{"formula": "orthorhombic HfGeO4", "sg": "#65", "xc": "PW91", "CBM effective mass [m_0]": 0.31}
{"formula": "rock salt ZrN", "sg": "#225", "case": "(110) face, 4.9 Å thick", "xc": "PBE", "mean nearest-neighbour distance [Å]": 2.227, "film thickness measured between the outermost atomic centers [Å]": 3.100, "separation of the closest pair of atoms [Å]": 2.209}
{"formula": "tetragonal Sr2CuO2Br2", "sg": "#139", "case": "point defect Te(Br), 1 out of 10", "xc": "PBE+D3(BJ)", "density of states N(E) averaged over approximately E_F ± 0.4 eV [states/eV per atom]": 0.225}
{"formula": "Ca2PbSnO6", "sg": "C2/m", "xc": "PBE", "avg. distance from Ca to its 5 NNs [Å]": 2.404}
{"formula": "trigonal KAlMo2O8", "sg": "#164", "case": "point defect Mo(i)^{×}, 36-atom simulation cell", "xc": "PBE", "total spin magnetic moment of the cell [μB]": 2}
{"formula": "Li", "sg": "Im-3m", "case": "(110) surface, 14.6 Å film", "xc": "BLYP", "density of states N(E) averaged over approximately E_F ± 0.2 eV [states/eV per atom]": 0.506}
{"formula": "orthorhombic Ti2CN", "sg": "#38", "case": "point defect v(N)^{×} (site 3 of 3), 24-atom simulation cell", "xc": "PBEsol", "average outward breathing displacement of the defect's nearest neighbours [Å]": 0.082, "maximum displacement of a host atom from its unrelaxed position [Å]": 0.093}
{"formula": "Hf2TiC3", "sg": "P2/m", "xc": "r2SCAN+rVV10", "density of states N(E) averaged over approximately E_F ± 0.4 eV [states/eV per atom]": 0.126}
{"formula": "rhombohedral KScO2", "sg": "#166", "case": "(11-20) face, 4.8 Å thick", "xc": "LDA", "ionization potential (IP) [eV]": 3.99}
{"formula": "monoclinic La2FeO2S2", "sg": "#12", "case": "(010) face, 5.8 Å thick", "xc": "PBE", "magnetization M [μ_B/atom]": 0.54}
{"formula": "L12 Pt3Mn", "case": "(111) face, 4.5 Å thick", "xc": "PBE", "WF [eV]": 5.18}
{"formula": "orthorhombic HfVO4", "sg": "#65", "case": "(010) face, 6.6 Å thick", "xc": "HSEsol", "remark": "doubtful: this k-mesh is coarse for a metal", "CBM depth below vacuum [eV]": 4.95}
{"formula": "ZrTaSnSe6", "case": "sheet", "xc": "PBEsol", "density of states N(E) averaged over approximately E_F ± 0.4 eV [states/eV per atom]": 0.294}
{"formula": "PdSbSe", "sg": "P213", "case": "(001) surface, 12.6 Å film", "xc": "r2SCAN+rVV10", "remark": "doubtful: it includes the strain energy of another functional's geometry", "surface energy per unit area [J/m2]": 0.65}
{"formula": "trigonal MnFeNi", "sg": "#156", "case": "(11-20) face, 6.1 Å thick", "xc": "PBE", "remark": "doubtful", "WF [eV]": 4.45}
{"formula": "Si3Ge", "sg": "P-4m2", "xc": "PW91", "remark": "doubtful: it includes the strain energy of another functional's geometry", "enthalpy of mixing ΔH_mix with respect to pure Fd-3m germanium and Fd-3m silicon [meV per atom]": 14.49}